{"compound": "monoclinic intermetallic LaPt2Al3", "space_group": "C2/m, no. 12", "system": "Va(Al)⁰", "method": "r2SCAN meta-GGA", "change in total cell magnetization due to one vacancy [μ_B]": 0.00}
{"compound": "monoclinic Ag2In2TeS3", "space_group": "C2, no. 5", "system": "Va(S)⁰", "method": "r2SCAN+rVV10", "change in total cell magnetization due to one vacancy [μ_B]": 0.00}
{"compound": "hexagonal Sc4InN3 (scandium indium nitride)", "space_group": "P6_3/mmc, no. 194", "system": "Va(N)⁰", "method": "r2SCAN meta-GGA", "change in total cell magnetization due to one vacancy [μ_B]": 0.00}
{"compound": "Sr5Nb4O15", "space_group": "P-3c1", "system": "neutral O vacancy", "method": "HSE06 hybrid DFT", "change in total cell magnetization due to one vacancy [μ_B]": 0.00}
{"compound": "tetragonal Zn5Te4Se", "space_group": "I-4, no. 82", "system": "Va(Se)⁰", "method": "r2SCAN+rVV10", "change in total cell magnetization due to one vacancy [μ_B]": 0.00}
{"compound": "orthorhombic CuAuS (copper gold sulfide)", "space_group": "Cmcm, no. 63", "system": "Va(Cu)⁰", "method": "r2SCAN meta-GGA", "change in total cell magnetization due to one vacancy [μ_B]": 0.00}
{"compound": "tetragonal LiHgAsO4", "space_group": "I-4, no. 82", "system": "Va(O)⁰", "method": "r2SCAN meta-GGA", "change in total cell magnetization due to one vacancy [μ_B]": 0.00}
{"compound": "tetragonal intermetallic NiGaSn", "space_group": "I4/mmm, no. 139", "system": "Va(Ni)⁰", "method": "r2SCAN meta-GGA", "change in total cell magnetization due to one vacancy [μ_B]": 0.00}
{"compound": "tetragonal AgZn2InTe4 (silver zinc indium telluride)", "space_group": "I-4, no. 82", "system": "Va(Te)⁰", "method": "r2SCAN+rVV10", "change in total cell magnetization due to one vacancy [μ_B]": 0.00}
{"compound": "Cs2Ag2SnTe4", "space_group": "C222", "system": "neutral Ag vacancy", "method": "r2SCAN+rVV10", "change in total cell magnetization due to one vacancy [μ_B]": 0.00}
{"compound": "tetragonal strontium lanthanum aluminate", "space_group": "I4mm, no. 107", "system": "Va(Al)⁰", "method": "r2SCAN meta-GGA", "change in total cell magnetization due to one vacancy [μ_B]": 1}
{"compound": "Rb2GeSe3", "space_group": "C2/m", "system": "neutral Se vacancy", "method": "r2SCAN+rVV10", "change in total cell magnetization due to one vacancy [μ_B]": 0.00}
{"compound": "CuHg2InS4", "space_group": "I-4", "system": "neutral Cu vacancy", "method": "r2SCAN meta-GGA", "change in total cell magnetization due to one vacancy [μ_B]": 0.00}
{"compound": "trigonal thallium pyrovanadate", "space_group": "P-3m1, no. 164", "system": "Va(O)⁰", "method": "r2SCAN+rVV10", "change in total cell magnetization due to one vacancy [μ_B]": 0.00}
{"compound": "trigonal Mg2Ga2Se5 (magnesium gallium selenide)", "space_group": "P-3m1, no. 164", "system": "Va(Se)⁰", "method": "r2SCAN meta-GGA", "change in total cell magnetization due to one vacancy [μ_B]": 0.00}
{"compound": "tetragonal Hf4ZrN5 (hafnium zirconium nitride)", "space_group": "I4/m, no. 87", "system": "Va(N)⁰", "method": "r2SCAN meta-GGA", "change in total cell magnetization due to one vacancy [μ_B]": 0.00}